Computed values

| Formula | Case | Functional | Remark | Result |
|---|---|---|---|---|
| bare Cu(100) surface | C atom (bonded to O and 2 C, and to Cu of the surface; one of 2 alike) of intact adsorbed acetylacetone (enol), at a coverage of 0.99/nm² | r²SCAN+rVV10 | - | bond length d(C-O) 1.42 angstrom; shortest C–C bond length 1.45 angstrom; maximum bond distance r_max(C–C) 1.51 angstrom; adsorbate–surface C–Cu bond length 2.06 angstrom; Δz above the uppermost heavy atom of the adsorbate-free surface 2.0 angstrom |
| β-Si3N4(0001) surface with 6.0 NH2 and 6.0 NH groups per nm² | C atom (in C5H4F3O2, which has no bond to the surface; bonded to O and 2 C; one of 2 alike) of reacted trifluoroacetylacetone (enol) (split into C5H4F3O2 (with no bond to the surface) and H (on N)), at a coverage of 0.67/nm² | r²SCAN+rVV10 | other products may be lower | bond length d(C-O) 1.25 angstrom; shortest C–C bond length 1.42 angstrom; maximum bond distance r_max(C–C) 1.51 angstrom; Δz above the uppermost heavy atom of the adsorbate-free surface 3.0 angstrom |
| pristine (110) facet of rutile-type TiO2 | C atom (in C2H3O2; bonded to 2 O and C) of reacted acetic acid (split into C2H3O2 (on Ti) and H (on O)), at a coverage of 0.87/nm² | r²SCAN+rVV10 | other products may be lower | bond length d(C-O) 1.27 angstrom; bond length d(C-C) 1.49 angstrom; Δz above the uppermost heavy atom of the adsorbate-free surface 1.3 angstrom |
| bare Al(111) surface | C atom (in C6O5W; bonded to O and W; one of 5 alike) of reacted W(CO)6 (split into C6O5W (on Al) and O (on Al)), at a coverage of 0.91/nm² | r²SCAN+rVV10 | other products may be lower | bond length d(C-O) 1.16 angstrom; bond length d(C-W) 2.02 angstrom; Δz above the uppermost heavy atom of the adsorbate-free surface 3.4 angstrom |